Computed values

| Compound | Symmetry | Theory | low-frequency dielectric constant |
|---|---|---|---|
| CaAu2O4 | I41/a | B3LYP | 10.8 |